Calculated properties

Y2AuGa [P21/m] by DFT (r2SCAN) => width of hyperbolic range 0.00 eV, mean interband ε2 from 800 to 2500 nm 38
La4PCl5 [C2/m] by r2SCAN+rVV10 => width of hyperbolic range 0.67 eV, mean interband ε2 from 800 to 2500 nm 9.0
Mg3TaPt4 [P4/mmm] by DFT (r2SCAN) => width of hyperbolic range 0.00 eV, mean interband ε2 from 800 to 2500 nm 42
Sr2Cu2ZnAl [Ibam] by DFT (r2SCAN) => width of hyperbolic range 0.00 eV, mean interband ε2 from 800 to 2500 nm 29
CaZn3Ga2 [C2/m] by DFT (r2SCAN) => width of hyperbolic range 0.00 eV, mean interband ε2 from 800 to 2500 nm 38
Bi3Te [Pmmn] by r2SCAN+rVV10 => width of hyperbolic range 0.00 eV, mean interband ε2 from 800 to 2500 nm 29
AuZnGa2 [P21/m] by DFT (r2SCAN) => width of hyperbolic range 0.00 eV, mean interband ε2 from 800 to 2500 nm 49
AuZn5 [Cm] by DFT (r2SCAN) => width of hyperbolic range 0.00 eV, mean interband ε2 from 800 to 2500 nm 39
InGa3Sn3 [R-3] by DFT (r2SCAN) => width of hyperbolic range 0.00 eV, mean interband ε2 from 800 to 2500 nm 99
AgZn [I41/amd] by DFT (r2SCAN) => width of hyperbolic range 0.00 eV, mean interband ε2 from 800 to 2500 nm 25
CaIrCuGe2 [I-4m2] by DFT (r2SCAN) => width of hyperbolic range 0.00 eV, mean interband ε2 from 800 to 2500 nm 31
Mg2Pt5ZnB2 [P4/mbm] by DFT (r2SCAN) => width of hyperbolic range 0.00 eV, mean interband ε2 from 800 to 2500 nm 37
CaAu2ZnGa2 [P-3m1] by DFT (r2SCAN) => width of hyperbolic range 0.40 eV, mean interband ε2 from 800 to 2500 nm 23
Y9Mg5Ni4 [P4/mmm] by DFT (r2SCAN) => width of hyperbolic range 0.00 eV, mean interband ε2 from 800 to 2500 nm 38
Pd2Au [I4/mmm] by DFT (r2SCAN) => width of hyperbolic range 0.00 eV, mean interband ε2 from 800 to 2500 nm 43
Pd2RhSe4 [P-1] by DFT (r2SCAN) => width of hyperbolic range 0.00 eV, mean interband ε2 from 800 to 2500 nm 32
Sr2Au5Zn2 [P4/mmm] by DFT (r2SCAN) => width of hyperbolic range 0.00 eV, mean interband ε2 from 800 to 2500 nm 36
V3GeN [Cmcm] by DFT (r2SCAN) => width of hyperbolic range 0.00 eV, mean interband ε2 from 800 to 2500 nm 43
ZrAu6Zn5 [Cmmm] by DFT (r2SCAN) => width of hyperbolic range 0.00 eV, mean interband ε2 from 800 to 2500 nm 57
KTlAgCl4 [Cmcm] by r2SCAN+rVV10 => width of hyperbolic range 0.21 eV, mean interband ε2 from 800 to 2500 nm 6.4
Mg14HfZn [P-6m2] by DFT (r2SCAN) => width of hyperbolic range 0.00 eV, mean interband ε2 from 800 to 2500 nm 81
CaRh2Sn2 [P4/nmm] by DFT (r2SCAN) => width of hyperbolic range 0.00 eV, mean interband ε2 from 800 to 2500 nm 43
BaCu6Al12 [R-3m] by DFT (r2SCAN) => width of hyperbolic range 0.00 eV, mean interband ε2 from 800 to 2500 nm 61
LaCr4N4 [I4/m] by DFT (r2SCAN) => width of hyperbolic range 0.28 eV, mean interband ε2 from 800 to 2500 nm 17
LaNi2Sn [Pnma] by DFT (r2SCAN) => width of hyperbolic range 0.00 eV, mean interband ε2 from 800 to 2500 nm 35
LaRh5As2 [Immm] by DFT (r2SCAN) => width of hyperbolic range 0.00 eV, mean interband ε2 from 800 to 2500 nm 38
Hf3Zr3AlSb2 [P-62m] by DFT (r2SCAN) => width of hyperbolic range 0.00 eV, mean interband ε2 from 800 to 2500 nm 34
Mg2Ni2In3 [C2/m] by DFT (r2SCAN) => width of hyperbolic range 0.00 eV, mean interband ε2 from 800 to 2500 nm 32
ordered LaGa1.5Al1.5 [P-6m2] by DFT (r2SCAN) => width of hyperbolic range 0.00 eV, mean interband ε2 from 800 to 2500 nm 37
Cu2PtSi [Imm2] by DFT (r2SCAN) => width of hyperbolic range 0.00 eV, mean interband ε2 from 800 to 2500 nm 29
Mg3Ir2In3 [P-62m] by DFT (r2SCAN) => width of hyperbolic range 0.00 eV, mean interband ε2 from 800 to 2500 nm 51
La6Mg2FeCo [R3m] by DFT (r2SCAN) => width of hyperbolic range 0.00 eV, mean interband ε2 from 800 to 2500 nm 37